{"compound": "HgGeSe2", "system": "sheet", "method": "PBEsol", "formation energy per atom [eV/atom]": 0.00}
{"compound": "WS3 (tungsten trisulfide)", "space_group": "Imma, No. 74", "method": "PBE", "formation energy per atom [eV/atom]": -0.38}